First-principles data

At the r²SCAN level, an H-occupied O vacancy in amorphous Ga-Zn oxide with Ga:Zn = 2:1 (charge state -1, H bonded to Ga (1.52 Å), closest O 2.54 Å away from H) (remark: a learned potential made the glass; this method's wavenumbers just missed their lab check) shows a highest harmonic wavenumber of H of 2076 cm^-1 and a q_Bader(H) of -0.37 e.
According to r²SCAN, interstitial hydrogen in amorphous indium gallium oxide (In:Ga = 2:1) (-1 charge state, H–In bond lengths 1.89 Å and 2.29 Å, shortest H···O distance 2.45 Å) (remark: a learned potential made the glass; this method's wavenumbers just missed their lab check) has a highest harmonic wavenumber of H of 1200 cm^-1 and a q_Bader(H) of -0.46 e.